Simulation summary

According to WC, orthorhombic NbCu₃Al₈ [C222] (at 12 GPa) has a density of states within about 0.4 eV of the Fermi level of 0.330 states/eV per atom.
According to r2SCAN, tetragonal CuAgB₂S₄ [I4̄] has a hole mass (harmonic mean over directions) of 0.846 m_e.
According to PBEsol, tetragonal Hf₂MoGe₂ [P4/mbm] has a volume of 17.0 Å³ per atom.
According to PBEsol, rhombohedral In₂Ga₃Al₂P₇ [R3m] (+1.5% uniaxial strain along [1-100]) has a volume of 21.8 Å³ per atom.